Calculations on a surface Ta atom (bonded to H and 10 Ta; level with the adsorbate-free surface's top heavy atom; one of 2 alike) beside reacted SiHMe3 (split into C3H9Si (on Ta) and H (on Ta)) on bare Ta(110) surface (surface concentration Γ = 0.81 nm⁻²) with r²SCAN on r²SCAN+rVV10 geometries (remark: other products may be lower) yield an atoms-in-molecules (AIM) charge on Ta in the ground state of 0.10 e, a Bader charge on Ta in the core-hole state, including the charge of the hole of -0.60 e and a spread of the Ta 4f7/2 initial-state shifts across like atoms (highest minus lowest) of 0.10 eV.

With r2SCAN, we obtain for substitutional tantalum (TaMo) in Mo (molybdenum) (space group Im-3m) (108 atoms in the defect-free supercell) a Bader charge on Ta of 0.60 e, a shortest Ta-Mo interatomic distance of 2.75 Å, a distance of the tantalum atom from its nominal lattice position of 0.00 Å, a CN(Ta) of 8, a relaxation volume of 2.0 Å3 and an isotropic elastic dipole P_iso of 3.5 eV.

Calculations on a surface Ta atom (bonded to 5 N, and to Cl of the adsorbate; 0.7 Å below the adsorbate-free surface's top heavy atom; one of 2 alike) beside intact adsorbed WCl5 on distorted form of the adsorbate-free c-TaN(100) surface (surface concentration Γ = 0.65 nm⁻²) with r²SCAN on r²SCAN+rVV10 geometries (remark: the thin slab distorts; the surface is metastable, as it has a lower form) yield an atoms-in-molecules (AIM) charge on Ta in the ground state of 1.96 e and a Bader charge on Ta in the core-hole state, including the charge of the hole of 1.46 e.

Calculations on a Ta atom (bonded to 5 Cl, and to Ge of the surface) of intact adsorbed TaCl5 on bare Ge(100), with buckled dimers (p(2×2)) (coverage 0.78 per nm²) with r²SCAN on r²SCAN+rVV10 geometries yield an atoms-in-molecules (AIM) charge on Ta in the ground state of 2.28 e.

Calculations on a surface Ta atom (bonded to 6 O; 3.8 Å below the adsorbate-free surface's top heavy atom) beside intact adsorbed MoO2Cl2 on a-Ta2O5 functionalized with OH at 4.7 groups/nm² (surface concentration Γ = 0.79 nm⁻²) with r²SCAN on r²SCAN+rVV10 geometries (remark: one small patch, and a learned potential made the glass; the surface is metastable, as it has a lower form) yield an atoms-in-molecules (AIM) charge on Ta in the ground state of 2.93 e and a Bader charge on Ta in the core-hole state, including the charge of the hole of 2.81 e.